Relaxed structures from a DFT study of the aqueous cleavage of the Si-H bond of Si(SiH3)3-H (a cluster model of silicon) by HF2⁻; 4 further explicit waters

They can include metastable forms and fragments. Learned potentials proposed many of the starting structures.

The reactants' complex (2 F, 19 H, 4 O and 4 Si atoms, charge -1, singlet), relaxed in B3LYP-D4 in a continuum of water:
29
pbc="F F F"
Si -0.471 -0.231 3.008
Si 0.801 -1.843 1.871
Si 2.751 -0.927 0.938
Si -0.479 -2.95 0.25
H 1.211 -2.888 2.859
F 0.188 0.602 0.092
F 0.805 2.82 0.325
O -2.426 0.734 -0.466
O -0.402 3.925 -1.962
O -1.573 1.581 -2.989
O 0.711 0.054 -2.475
H -1.786 -0.005 2.359
H 0.247 1.065 3.105
H -0.741 -0.694 4.399
H 3.939 -1.702 1.395
H 2.735 -0.984 -0.545
H 2.952 0.482 1.363
H -0.959 -2.023 -0.805
H -1.666 -3.595 0.875
H 0.325 -4.019 -0.406
H 0.538 1.811 0.239
H -2.784 -0.166 -0.459
H -1.482 0.631 -0.194
H 0.036 3.587 -1.156
H -0.829 3.129 -2.355
H -2.031 1.296 -2.165
H -0.763 1.022 -2.98
H 0.586 -0.896 -2.617
H 0.567 0.184 -1.506

The products' complex (2 F, 19 H, 4 O and 4 Si atoms, charge -1, singlet), relaxed in B3LYP-D4 in a continuum of water:
29
pbc="F F F"
Si -0.172 -1.377 -1.203
Si 1.482 -1.072 0.429
Si 1.003 -1.717 2.632
Si 3.074 0.622 0.128
H 2.917 -1.21 -2.849
F 2.483 -2.423 -0.001
F 0.3 0.52 0.938
O -3.799 0.547 -0.304
O -0.266 2.854 -0.332
O -2.171 0.552 1.882
O -2.347 2.074 -2.061
H -1.506 -1.591 -0.575
H -0.291 -0.183 -2.084
H 0.089 -2.551 -2.085
H 1.649 -3.002 3.027
H -0.464 -1.883 2.835
H 1.459 -0.68 3.6
H 4.418 0.101 -0.256
H 2.654 1.577 -0.933
H 3.25 1.409 1.381
H -2.885 1.495 -1.463
H -3.222 0.502 0.502
H -0.992 2.607 -0.946
H -0.027 2.012 0.111
H -2.273 -0.239 2.432
H -3.846 -0.366 -0.625
H 2.62 -0.545 -3.071
H -1.9 1.456 -2.66
H -1.239 0.511 1.551

An intermediate (2 F, 19 H, 4 O and 4 Si atoms, charge -1, singlet), relaxed in B3LYP-D4 in a continuum of water:
29
pbc="F F F"
Si -1.484 -0.287 -1.299
Si 0.162 1.279 -1.86
Si 1.225 2.465 -0.143
Si -1.551 3.059 -2.03
H 0.542 1.498 -3.285
F 1.522 -0.076 -1.845
F 2.135 -0.438 2.207
O 0.628 -3.656 0.409
O 2.267 -1.558 0.136
O -1.388 -2.66 1.949
O -0.508 -0.153 2.593
H -2.266 0.212 -0.132
H -1.014 -1.659 -0.962
H -2.453 -0.431 -2.424
H 2.569 1.975 0.273
H 0.353 2.448 1.067
H 1.39 3.9 -0.52
H -2.723 2.724 -2.909
H -1.015 4.328 -2.63
H -2.193 3.516 -0.751
H 0.467 -0.191 2.459
H 1.072 -4.359 0.906
H -0.109 -3.345 0.998
H 1.95 -0.987 -0.621
H 1.654 -2.346 0.193
H -1.508 -3.12 2.794
H -1.106 -1.742 2.193
H -0.817 0.544 1.995
H 2.199 -0.939 1.24
